Calculated properties

Task: estimate the r²SCAN+rVV10 result for amorphous Sb–Te (14 at.% Sb and 86 at.% Te) (remark: a learned potential made the glass).
Answer: constant-volume specific heat (harmonic approximation, 100 K) 0.169 J/g·K, constant-volume specific heat (harmonic approximation, 150 K) 0.183 J/g·K, constant-volume specific heat (harmonic approximation, 200 K) 0.189 J/g·K, constant-volume specific heat (harmonic approximation, 250 K) 0.191 J/g·K, constant-volume specific heat (harmonic approximation, 300 K) 0.193 J/g·K and constant-volume specific heat (harmonic approximation, 400 K) 0.194 J/g·K

Q: What does r²SCAN+rVV10 give for amorphous Ge–Se (36 at.% Ge and 64 at.% Se) (remark: a learned potential made the glass)?
A: The constant-volume specific heat (harmonic approximation, 500 K) is 0.318 J/g·K and the constant-volume specific heat (harmonic approximation, 600 K) is 0.320 J/g·K.

Task: estimate the r²SCAN+rVV10 result for amorphous TaZrAlSiO$_{x}$ (Ta:Zr:Al:Si = 71:18:6:5) (remark: a learned potential made the glass).
Answer: constant-volume specific heat (harmonic approximation, 500 K) 0.391 J/g·K and constant-volume specific heat (harmonic approximation, 600 K) 0.406 J/g·K

Task: estimate the r²SCAN+rVV10 result for amorphous In-Zn-O (cation ratio In:Zn = 71:29) (remark: a learned potential made the glass).
Answer: constant-volume specific heat (harmonic approximation, 500 K) 0.441 J/g·K and constant-volume specific heat (harmonic approximation, 600 K) 0.452 J/g·K